HSE06 run on Ti4VIn3 (space group No. 139) finished: volume = 18 Å³ per atom
PBEsol run on Rh2Pt3Cu2 (space group R3m) finished: volume = 14 Å³ per atom
PBEsol run on In3Al3N5Sb (space group P3m1) finished: R(589 nm) = 28.57 %, index of refraction n for 589 nm light = 1.865, absorption index k at 589 nm = 1.495, index of refraction n for 193 nm light = 1.828, absorption index k at 193 nm = 1.462
HSE06 run on Y3CoAl3Si2 (space group No. 189), strained +1.5% in shear between [0001] and [1-100] finished: computed energy band gap = 0.0 eV
Stillinger-Weber (force field) run on Cd3Hg2SSe4 (space group R3m), -1% uniaxial strain along [0001] finished: volume = 27 Å³ per atom
optB86b-vdW run on Pd2SeS3 (space group No. 4), under biaxial strain of -0.8% in the (001) plane (remark: doubtful: the gap is so narrow that the bands may be crossed or inverted) finished: computed minimum direct energy gap = 0.835 eV
MACE-MPA-0 (machine-learned potential) run on BiNi2GaO6 (space group No. 146) finished: volume = 11 Å³ per atom
PBEsol run on Fe8Co4SiGe3 (space group No. 215) finished: elastic stiffness coefficient c44 = 143.0 GPa, largest on-site spin moment = 2.706 μ_B, ν (Hill average) = 0.326, polycrystalline longitudinal elastic wave velocity vl = 6.358 km/s, speed of sound (shear waves, polycrystal) = 3.228 km/s, Debye characteristic temperature from elastic data = 484.0 K